{"formula": "near-interface P_In in an Al₂O₃/InP(001) stack with an In-terminated InP surface", "case": "d = 3.0 Å from interface 1 on the InP side, upper InP (001) face with cation termination contacting Al₂O₃, 4×P coordination", "xc": "HISS", "remark": "one site in one model; a metastable level in HSE06; includes a wider rearrangement of the stack; the same calculation in HSE06 missed its lab check", "defect transition level (+2/+1) above E_V of InP [eV]": 1.14}